We ran ωB97X-D3(BJ) on the gas-phase reaction Ru(dmpd)2 + Si(OH)(NH2)3 → Ru(OSi(NH2)3)(dmpd) + Hdmpd (second reactant: a molecular model of a silanol on nitride; surface modeled: silicon nitride; Hdmpd: 2,4-dimethyl-1,3-pentadiene, dmpd: 2,4-dimethylpentadienyl) (remark: the new group bends back onto the metal, which a surface may not allow) and found that its r_Ru–O (new bond in product 1) is 2.01 Å, its BO_Mayer(Ru–O) of the new bond in product 1 is 0.58 and its q_Ru (Hirshfeld, product 1) is 0.39 e.